Calculated properties

When the (110) surface of Nb3NiZn (space group I4mm) (7.0 Å film) is calculated with PET-OMat-S (machine-learned potential), the γ_surf is 1.8 J m⁻².
We ran PET-OMat-S (machine-learned potential) on the (11-20) surface plane of HfAl (space group P-6m2) (7.7 Å thick film) and found that its γ_surf is 1.4 J m⁻².